Relaxed structures from a DFT study of interstitial Cu at the Te core of the Frank partial of interstitial type in CdTe (F-43m)

They can include metastable forms and reference structures, such as a clean host or a free molecule. Learned potentials proposed many of the starting structures, and made any amorphous part.

The defect in the dipole's cell (Cd312CuTe312, net moment 1 μB), relaxed in r2SCAN:
625
Lattice="24.1519 -24.6526 0.0031 23.9229 24.6526 -0.1369 0 0 18.5481" pbc="T T T"
Cd 41.659 2.278 -0.113
Te 33.544 3.314 -0.061
Cd 35.859 5.04 -0.058
Te 28.046 7.084 -0.082
Cd 22.586 8.013 -0.066
Cd 30.722 8.097 -0.106
Te 22.672 10.865 -0.089
Cd 25.365 11.788 -0.105
Cd 17.407 12.191 -0.066
Te 14.695 -12.54 0.004
Te 30.63 -11.935 -0.037
Te 22.64 -11.824 -0.023
Cd 33.399 -11.33 -0.042
Cd 17.247 -11.242 0.001
Cd 25.31 -10.851 -0.031
Te 33.355 -8.479 -0.03
Te 17.346 -8.39 0.024
Cd 12.053 -8.186 0.021
Te 25.34 -8.01 -0.022
Cd 36.134 -7.939 -0.011
Cd 19.928 -7.157 -0.004
Cd 28.046 -7.113 -0.025
Te 12.222 -5.355 0.038
Cd 6.752 -5.119 -0.005
Te 36.082 -5.061 0.029
Te 19.947 -4.293 0.01
Te 28.098 -4.262 -0.017
Cd 30.839 -3.428 -0.013
Cd 22.627 -3.302 -0.006
Te 30.852 -0.542 0.016
Te 22.593 -0.445 -0.005
Cd 17.027 0.352 0.029
Cd 33.58 0.351 -0.008
Cd 25.32 0.458 -0.009
Te 17.012 3.346 0.026
Te 25.305 3.311 -0.042
Cd 28.03 4.226 -0.046
Cd 19.741 4.265 -0.024
Te 19.862 7.146 -0.05
Te 11.854 8.553 0.007
Cd 14.692 8.777 -0.014
Te 14.629 11.649 -0.032
Cd 11.822 5.794 0.287
Cd 37.741 1.982 1.082
Cd 40.499 -1.371 1.999
Te 8.076 1.574 1.996
Te 43.121 -2.336 2.102
Cd 45.501 2.397 2.119
Cd 39.965 5.76 2.149
Cd 24.122 23.23 2.132
Te 40.239 -5.797 2.183
Cd 42.99 -5.142 2.164
Cd 7.978 -1.214 2.189
Te 40.355 1.413 2.198
Cd 5.371 2.409 2.156
Te 12.85 4.086 2.212
Te 37.403 4.515 2.24
Cd 7.69 6.124 2.243
Te 23.968 7.078 2.248
Te 32.106 7.176 2.212
Cd 26.671 8.012 2.236
Cd 34.564 8.67 2.16
Te 26.728 10.862 2.212
Te 34.691 11.518 2.18
Cd 21.368 11.866 2.232
Cd 29.394 11.877 2.197
Te 21.406 14.704 2.201
Te 29.446 14.732 2.18
Cd 24.095 15.601 2.19
Cd 32.032 15.927 2.179
Cd 16.085 16.041 2.22
Te 24.097 18.434 2.16
Cd 26.746 19.413 2.161
Te 24.212 -23.254 2.253
Te 21.397 -19.441 2.288
Te 29.201 -19.435 2.253
Cd 24.021 -18.419 2.279
Te 16.016 -16.075 2.31
Te 31.926 -15.724 2.26
Te 23.97 -15.593 2.287
Cd 18.612 -14.91 2.294
Cd 26.629 -14.632 2.279
Te 34.686 -12.318 2.302
Te 18.66 -12.074 2.302
Cd 13.297 -11.779 2.324
Te 26.637 -11.802 2.291
Cd 21.27 -10.926 2.296
Cd 29.342 -10.938 2.292
Te 37.427 -9.032 2.301
Te 13.445 -8.936 2.346
Te 21.31 -8.077 2.305
Te 29.363 -8.1 2.296
Cd 15.934 -7.502 2.312
Cd 32.114 -7.361 2.291
Cd 23.982 -7.081 2.299
Te 8.194 -5.894 2.294
Cd 10.771 -4.676 2.345
Te 15.977 -4.635 2.31
Te 32.137 -4.492 2.305
Te 24.022 -4.231 2.301
Cd 18.55 -3.377 2.329
Cd 26.731 -3.318 2.302
Te 2.837 -2.404 2.295
Cd 13.565 -0.946 2.339
Te 26.741 -0.463 2.302
Cd 29.469 0.433 2.33
Cd 21.184 0.481 2.314
Te 21.165 3.341 2.29
Te 29.436 3.298 2.274
Cd 23.904 4.226 2.28
Cd 32.135 4.274 2.252
Cd 15.627 4.596 2.271
Te 15.832 7.515 2.294
Cd 18.583 8.221 2.273
Cd 10.541 9.514 2.345
Te 18.64 11.081 2.252
Cd 13.345 12.754 2.29
Cd 34.92 -3.819 2.365
Te 10.792 -1.834 2.351
Te 34.883 -0.881 2.354
Te 18.473 -0.494 2.354
Cd 37.066 0.026 3.998
Te 39.05 -2.043 4.326
Cd 44.39 -1.413 4.432
Te 44.296 1.395 4.448
Cd 11.848 5.512 4.435
Cd 25.509 -22.236 4.526
Cd 38.91 -4.828 4.502
Te 6.825 -2.258 4.55
Te 4.007 1.443 4.457
Cd 8.913 2.456 4.529
Te 41.394 5.077 4.478
Te 35.964 7.905 4.478
Cd 30.724 8.097 4.531
Cd 38.495 9.258 4.492
Te 22.688 10.872 4.546
Te 30.763 10.972 4.517
Cd 25.378 11.798 4.53
Cd 33.298 12.302 4.502
Te 25.425 14.642 4.506
Te 17.373 15.014 4.539
Cd 28.085 15.633 4.497
Cd 20.117 15.713 4.518
Te 20.127 18.532 4.483
Te 28.092 18.474 4.472
Cd 22.808 19.419 4.481
Te 22.867 22.247 4.451
Te 25.31 -19.411 4.589
Cd 20.082 -18.522 4.612
Cd 27.946 -18.434 4.581
Te 20.01 -15.709 4.617
Te 27.934 -15.615 4.591
Cd 30.63 -14.779 4.59
Cd 22.64 -14.654 4.608
Te 14.7 -12.551 4.636
Te 30.633 -11.954 4.608
Te 22.635 -11.82 4.618
Cd 17.252 -11.253 4.609
Cd 33.392 -11.307 4.631
Cd 25.307 -10.849 4.612
Te 9.502 -9.508 4.639
Te 33.354 -8.463 4.618
Te 17.349 -8.402 4.598
Te 25.339 -8.007 4.62
Cd 36.136 -7.935 4.626
Cd 19.933 -7.175 4.624
Cd 28.045 -7.109 4.617
Cd 6.777 -5.091 4.588
Te 19.968 -4.311 4.622
Te 28.097 -4.258 4.624
Cd 30.84 -3.43 4.624
Cd 22.643 -3.305 4.618
Cd 4.14 -1.374 4.583
Te 22.626 -0.449 4.61
Cd 33.576 0.352 4.633
Cd 25.347 0.462 4.618
Cd 41.642 2.277 4.551
Te 25.315 3.314 4.598
Te 33.543 3.316 4.575
Te 16.985 3.398 4.587
Cd 28.038 4.23 4.592
Cd 19.735 4.275 4.598
Cd 35.856 5.048 4.578
Te 9.007 5.239 4.551
Te 28.048 7.086 4.555
Te 19.885 7.155 4.585
Cd 22.606 8.019 4.567
Te 11.842 8.368 4.582
Cd 14.652 8.757 4.614
Te 14.605 11.63 4.605
Cd 17.383 12.181 4.565
Cd 12.04 -8.18 4.663
Te 12.168 -5.337 4.702
Te 36.084 -5.057 4.669
Cd 14.672 -3.897 4.714
Te 30.849 -0.543 4.656
Cd 17.086 0.468 4.681
Te 14.537 -1.022 4.939
Cd 11.066 -1.032 4.963
Te 11.623 1.754 4.951
Cd 37.723 1.99 5.673
Cd 40.487 -1.372 6.645
Te 43.108 -2.338 6.749
Cd 45.569 2.389 6.745
Te 40.23 -5.802 6.82
Cd 42.98 -5.144 6.804
Te 40.316 1.409 6.845
Te 7.646 1.456 6.796
Cd 39.954 5.765 6.79
Cd 34.563 8.663 6.802
Te 34.688 11.509 6.821
Cd 29.392 11.873 6.836
Te 21.422 14.726 6.836
Te 29.435 14.726 6.821
Cd 24.114 15.613 6.825
Cd 32.015 15.925 6.815
Te 24.121 18.444 6.795
Cd 26.774 19.421 6.791
Cd 24.152 23.247 6.751
Te 24.291 -23.234 6.872
Te 21.404 -19.449 6.923
Te 29.224 -19.392 6.904
Cd 24.024 -18.424 6.907
Te 31.927 -15.742 6.914
Te 23.975 -15.597 6.922
Cd 18.602 -14.896 6.93
Cd 26.638 -14.641 6.916
Te 34.69 -12.395 6.922
Te 18.643 -12.06 6.937
Te 26.637 -11.809 6.928
Cd 21.26 -10.926 6.937
Cd 29.341 -10.942 6.925
Te 37.418 -9.042 6.939
Te 21.302 -8.076 6.946
Te 29.365 -8.103 6.934
Cd 15.981 -7.655 6.947
Cd 32.114 -7.35 6.94
Cd 23.975 -7.078 6.937
Te 8.133 -5.898 6.934
Te 16.116 -4.798 6.949
Te 32.141 -4.483 6.946
Te 24.014 -4.227 6.943
Cd 26.725 -3.315 6.941
Te 2.871 -2.394 6.888
Cd 8.003 -1.317 6.93
Te 18.565 -0.498 6.937
Te 26.735 -0.461 6.947
Cd 21.257 0.495 6.93
Cd 5.019 2.456 6.873
Te 29.436 3.297 6.914
Te 21.166 3.351 6.917
Cd 23.904 4.234 6.913
Cd 32.136 4.272 6.891
Te 37.397 4.508 6.874
Cd 15.851 4.628 6.931
Te 13.033 4.782 6.933
Cd 7.761 6.107 6.914
Te 23.972 7.085 6.89
Te 32.103 7.174 6.851
Te 15.906 7.582 6.919
Cd 26.675 8.013 6.874
Cd 18.646 8.282 6.903
Cd 10.564 9.407 6.903
Te 26.727 10.863 6.851
Te 18.668 11.13 6.885
Cd 21.399 11.892 6.864
Cd 13.334 12.747 6.926
Cd 16.076 16.035 6.857
Te 16.008 -16.07 6.952
Cd 13.296 -11.801 6.955
Te 13.439 -8.963 6.975
Cd 10.698 -4.69 7.007
Cd 34.925 -3.808 7.003
Cd 18.615 -3.383 6.95
Te 34.902 -0.867 6.99
Cd 29.464 0.432 6.97
Cu 12.988 -0.685 7.102
Te 10.716 -1.92 7.555
Te 12.014 1.737 7.69
Cd 37.065 0.037 8.67
Cd 9.372 2.359 8.798
Te 39.04 -2.049 8.969
Te 14.73 -1.09 8.973
Cd 38.907 -4.835 9.144
Cd 44.41 -1.414 9.063
Te 44.314 1.395 9.059
Te 41.398 5.077 9.108
Te 35.966 7.899 9.119
Cd 38.49 9.265 9.137
Cd 33.295 12.304 9.14
Te 25.419 14.638 9.148
Cd 28.079 15.625 9.143
Te 20.136 18.539 9.117
Te 28.074 18.464 9.122
Cd 22.818 19.425 9.11
Te 22.892 22.253 9.07
Cd 25.444 -22.225 9.24
Te 25.301 -19.402 9.231
Cd 20.085 -18.517 9.241
Cd 27.939 -18.431 9.223
Te 20.007 -15.704 9.248
Te 27.937 -15.612 9.237
Cd 30.635 -14.77 9.233
Cd 22.639 -14.657 9.239
Te 30.634 -11.951 9.243
Cd 33.404 -11.345 9.241
Cd 25.304 -10.849 9.245
Te 33.354 -8.49 9.249
Cd 28.041 -7.11 9.25
Cd 14.69 -3.971 9.225
Te 6.738 -2.299 9.245
Cd 4.069 -1.401 9.236
Cd 17.176 0.468 9.244
Te 3.922 1.416 9.225
Cd 41.66 2.279 9.161
Te 25.308 3.315 9.236
Te 33.543 3.314 9.214
Cd 28.032 4.229 9.23
Cd 19.759 4.283 9.242
Cd 35.858 5.038 9.217
Te 9.12 5.136 9.169
Te 28.046 7.086 9.196
Te 19.889 7.161 9.224
Cd 22.61 8.022 9.212
Cd 30.722 8.096 9.171
Cd 14.687 8.778 9.227
Te 22.685 10.874 9.187
Te 30.762 10.971 9.156
Te 14.628 11.653 9.24
Cd 25.377 11.795 9.172
Cd 17.404 12.198 9.206
Te 17.382 15.029 9.177
Cd 20.127 15.721 9.155
Te 14.688 -12.544 9.285
Te 22.633 -11.822 9.253
Cd 17.253 -11.274 9.271
Te 9.498 -9.508 9.27
Te 17.358 -8.425 9.285
Cd 12.052 -8.217 9.309
Te 25.335 -8.008 9.255
Cd 36.132 -7.942 9.264
Cd 19.932 -7.17 9.267
Te 12.186 -5.385 9.322
Cd 6.764 -5.124 9.276
Te 36.079 -5.063 9.304
Te 19.965 -4.304 9.282
Te 28.095 -4.259 9.259
Cd 30.838 -3.428 9.263
Cd 22.642 -3.301 9.266
Te 30.85 -0.542 9.293
Te 22.613 -0.444 9.268
Cd 33.578 0.35 9.267
Cd 25.337 0.462 9.267
Te 17.019 3.394 9.264
Te 11.857 8.514 9.275
Cd 11.91 5.72 9.367
Cd 37.741 1.981 10.36
Cd 40.495 -1.372 11.273
Te 8.072 1.547 11.262
Cd 42.986 -5.145 11.439
Te 43.117 -2.339 11.374
Cd 13.611 -1.068 11.438
Cd 5.373 2.408 11.427
Cd 45.499 2.398 11.398
Te 12.865 4.111 11.448
Cd 39.964 5.76 11.425
Cd 34.562 8.669 11.437
Te 24.102 18.434 11.435
Cd 26.753 19.411 11.441
Cd 24.134 23.227 11.404
Te 24.209 -23.257 11.538
Te 31.942 -15.781 11.528
Cd 26.625 -14.633 11.548
Te 40.235 -5.802 11.459
Cd 8.017 -1.231 11.505
Te 40.356 1.412 11.472
Cd 32.134 4.273 11.528
Te 37.402 4.514 11.515
Cd 15.636 4.599 11.544
Te 5.086 5.217 11.514
Cd 7.762 6.056 11.462
Te 23.969 7.08 11.534
Te 32.104 7.176 11.49
Te 15.839 7.517 11.547
Cd 26.673 8.014 11.515
Cd 18.589 8.225 11.536
Te 26.731 10.864 11.491
Te 18.641 11.084 11.523
Te 34.688 11.517 11.46
Cd 21.37 11.868 11.504
Cd 29.396 11.882 11.475
Te 21.407 14.705 11.476
Te 29.453 14.738 11.458
Cd 24.097 15.601 11.465
Cd 32.038 15.941 11.459
Cd 16.078 16.035 11.496
Te 21.397 -19.44 11.562
Cd 24.021 -18.42 11.551
Te 16.015 -16.076 11.586
Te 23.966 -15.594 11.56
Cd 18.609 -14.906 11.574
Te 34.686 -12.36 11.581
Te 18.653 -12.07 11.591
Cd 13.293 -11.782 11.61
Te 26.633 -11.803 11.564
Cd 21.264 -10.926 11.573
Cd 29.338 -10.937 11.558
Te 37.421 -9.042 11.577
Te 13.432 -8.942 11.645
Te 21.305 -8.076 11.586
Te 29.36 -8.1 11.569
Cd 15.957 -7.59 11.594
Cd 32.112 -7.364 11.564
Cd 23.977 -7.079 11.576
Te 8.214 -5.878 11.574
Te 16.032 -4.731 11.599
Cd 10.784 -4.621 11.648
Te 32.135 -4.495 11.58
Te 24.018 -4.228 11.583
Cd 34.917 -3.822 11.64
Cd 18.564 -3.386 11.594
Cd 26.728 -3.316 11.579
Te 2.85 -2.406 11.566
Te 34.88 -0.884 11.629
Te 18.492 -0.497 11.597
Te 26.738 -0.461 11.585
Cd 29.467 0.434 11.608
Cd 21.202 0.481 11.584
Te 21.161 3.342 11.566
Te 29.434 3.298 11.551
Cd 23.901 4.228 11.556
Cd 10.555 9.464 11.608
Cd 13.338 12.744 11.558
Te 10.846 -1.779 11.712
Cd 37.064 0.024 13.271
Te 39.048 -2.045 13.6
Cd 11.79 5.482 13.643
Cd 44.389 -1.416 13.702
Te 4.016 1.443 13.733
Te 44.294 1.392 13.724
Te 28.098 18.47 13.75
Te 22.865 22.241 13.717
Cd 25.518 -22.237 13.804
Cd 27.96 -18.443 13.835
Cd 30.626 -14.781 13.822
Cd 38.908 -4.83 13.776
Te 6.824 -2.264 13.837
Cd 41.641 2.276 13.825
Cd 8.974 2.366 13.785
Te 33.544 3.315 13.85
Te 41.395 5.076 13.752
Te 8.983 5.167 13.839
Te 28.047 7.086 13.834
Te 35.965 7.905 13.754
Cd 22.588 8.012 13.848
Cd 30.723 8.1 13.808
Cd 38.496 9.257 13.77
Te 22.677 10.865 13.822
Te 30.764 10.975 13.794
Cd 25.37 11.793 13.807
Cd 17.374 12.165 13.838
Cd 33.296 12.312 13.78
Te 25.422 14.638 13.781
Te 17.366 14.999 13.814
Cd 28.084 15.629 13.776
Cd 20.109 15.704 13.792
Te 20.123 18.524 13.757
Cd 22.804 19.413 13.755
Te 25.32 -19.412 13.856
Cd 20.081 -18.52 13.886
Te 20.008 -15.707 13.895
Te 27.933 -15.622 13.857
Cd 22.638 -14.652 13.881
Te 14.703 -12.552 13.916
Te 30.632 -11.958 13.868
Te 22.632 -11.818 13.894
Cd 33.393 -11.315 13.895
Cd 17.252 -11.246 13.906
Cd 25.304 -10.847 13.884
Te 9.502 -9.497 13.919
Te 33.353 -8.471 13.889
Te 17.345 -8.396 13.921
Te 25.336 -8.006 13.895
Cd 36.135 -7.94 13.901
Cd 19.929 -7.168 13.904
Cd 28.042 -7.108 13.889
Cd 6.785 -5.095 13.873
Te 36.082 -5.061 13.943
Te 19.956 -4.303 13.907
Te 28.095 -4.257 13.899
Cd 30.838 -3.43 13.897
Cd 22.634 -3.303 13.899
Cd 4.143 -1.374 13.861
Te 30.847 -0.543 13.932
Te 22.607 -0.447 13.9
Cd 17.093 0.434 13.926
Cd 33.574 0.351 13.908
Cd 25.331 0.459 13.899
Te 25.309 3.312 13.876
Te 16.966 3.378 13.863
Cd 28.033 4.228 13.868
Cd 19.723 4.264 13.876
Cd 35.855 5.048 13.853
Te 19.862 7.144 13.86
Te 11.844 8.321 13.881
Cd 14.65 8.743 13.852
Te 14.596 11.611 13.878
Cd 12.027 -8.138 13.956
Te 12.135 -5.3 14.022
Cd 14.677 -3.935 13.956
Te 14.582 -1.079 14.01
Te 11.721 1.774 14.176
Cd 11.528 -1.075 14.338
Cd 37.722 1.99 14.944
Cd 40.489 -1.374 15.916
Te 43.109 -2.342 16.02
Cd 45.571 2.388 16.018
Cd 24.141 23.245 16.019
Te 24.292 -23.236 16.145
Te 40.228 -5.806 16.093
Cd 42.978 -5.148 16.076
Te 7.682 1.395 16.053
Te 40.314 1.407 16.118
Cd 5.076 2.446 16.133
Te 37.398 4.506 16.148
Cd 39.956 5.763 16.064
Cd 7.724 6.155 16.146
Te 32.105 7.175 16.125
Cd 26.666 8.011 16.149
Cd 34.564 8.667 16.076
Te 26.725 10.862 16.126
Te 34.692 11.514 16.094
Cd 21.365 11.861 16.138
Cd 29.391 11.879 16.111
Te 21.406 14.7 16.109
Te 29.445 14.734 16.097
Cd 24.097 15.598 16.097
Cd 16.075 16.03 16.13
Cd 32.022 15.954 16.095
Te 24.113 18.431 16.068
Cd 26.766 19.414 16.063
Te 21.409 -19.45 16.193
Te 29.214 -19.399 16.175
Cd 24.028 -18.424 16.171
Te 16.012 -16.072 16.227
Te 31.911 -15.706 16.169
Te 23.976 -15.597 16.192
Cd 18.603 -14.892 16.211
Cd 26.638 -14.641 16.18
Te 34.691 -12.395 16.193
Te 18.646 -12.056 16.228
Cd 13.298 -11.787 16.228
Te 26.637 -11.81 16.197
Cd 21.262 -10.92 16.214
Cd 29.339 -10.942 16.185
Te 37.418 -9.048 16.213
Te 13.445 -8.949 16.247
Te 21.301 -8.07 16.225
Te 29.365 -8.102 16.202
Cd 32.113 -7.349 16.207
Cd 23.974 -7.076 16.213
Te 8.161 -5.868 16.218
Te 32.142 -4.482 16.217
Te 24.008 -4.225 16.221
Cd 18.582 -3.371 16.225
Cd 26.721 -3.317 16.217
Te 2.857 -2.4 16.154
Cd 8.076 -1.414 16.214
Te 18.503 -0.492 16.241
Te 26.728 -0.462 16.223
Cd 29.458 0.43 16.245
Cd 21.202 0.481 16.217
Te 21.149 3.342 16.195
Te 29.435 3.295 16.187
Cd 23.89 4.227 16.188
Cd 32.135 4.272 16.164
Te 23.961 7.078 16.165
Te 15.814 7.507 16.194
Cd 18.584 8.221 16.178
Cd 10.546 9.411 16.172
Te 18.632 11.077 16.159
Cd 13.336 12.74 16.201
Cd 15.961 -7.578 16.251
Te 16.056 -4.721 16.279
Cd 34.926 -3.808 16.276
Te 34.904 -0.868 16.263
Cd 15.893 4.558 16.251
Te 12.971 4.739 16.342
Cd 10.687 -4.536 16.35
Te 10.75 -1.768 16.849
Te 12.021 2.153 16.887
Cd 37.069 0.036 17.941
Cd 9.218 2.531 18.056
Te 39.044 -2.048 18.243
Cd 44.409 -1.414 18.334
Te 14.475 -0.856 18.332
Te 44.313 1.395 18.331
Te 22.889 22.251 18.342
Cd 38.909 -4.834 18.416
Te 41.401 5.076 18.381
Te 35.969 7.9 18.391
Cd 38.493 9.269 18.409
Te 30.764 10.972 18.427
Cd 33.296 12.311 18.411
Te 25.41 14.631 18.42
Te 17.381 15.022 18.45
Cd 28.07 15.619 18.412
Cd 20.126 15.716 18.428
Te 20.134 18.534 18.39
Te 28.065 18.458 18.394
Cd 22.815 19.423 18.381
Cd 25.457 -22.222 18.505
Te 25.294 -19.4 18.501
Cd 20.09 -18.522 18.512
Cd 27.93 -18.428 18.493
Te 20.014 -15.71 18.52
Te 27.93 -15.61 18.507
Cd 30.618 -14.751 18.502
Cd 22.645 -14.658 18.512
Te 9.506 -9.501 18.542
Cd 14.627 -3.706 18.51
Te 6.687 -2.299 18.511
Cd 4.03 -1.389 18.505
Te 3.937 1.429 18.484
Te 9.051 5.268 18.464
